Computed values

Compound & Space group & Case & Functional & Remark & Electron band mass [m0] & experimental value \\
\hline
Si$_2$CGe & I$\bar{4}$2d & (001) biaxial strain, ε$_∥$ = +2%, ε$_⊥$ = 0 & LDA & - & 0.24 & - \\
GeSnBr4 & P4/nmm & - & rVV10 & - & 0.34 & - \\
cubic rubidium niobate & - & - & PBE & - & 0.40 & - \\
Cd3HgS4 & P3m1 & +1% uniaxial strain along [11-20] & PBEsol & - & 0.07 & - \\
Mo$_4$SSe$_7$ & Pm & (001)-plane biaxial strain: -1.5% & rev-vdW-DF2 & doubtful & 0.51 & - \\
In2GaAlN4 & R3m & - & PBEsol & - & 0.07 & - \\
InAlSb$_2$ & Cm & (010)-plane biaxial strain: +0.75% & optB88-vdW & - & 0.03 & - \\
Al$_3$P$_2$As & Pmm2 & shear strain of +3.6% between the [001] and [100] directions & r2SCAN & - & 0.31 & - \\
rutile titanium(IV) oxide & P4$_2$/mnm & - & GFN1-xTB (tight binding) & - & 1.16 & TiO2 (anatase, I41/amd): electron mass 1 m_e (smallest effective mass, slightly oxygen-deficient) \\
GeSiO$_4$ & Fmmm & P = 8 GPa & LDA & - & 0.58 & - \\
SnO$_2$ (tin(IV) oxide) & Pbcn & constrained to the TiO$_2$ lattice & PBE & - & 0.25 & unstrained SnO2 (P42/mnm): electron mass 0.3 m_e (density-of-states) \\
CsCuCl3 & C2221 & - & BLYP+D3 & doubtful: the gap is so narrow that the bands may be inverted & 3.28 & - \\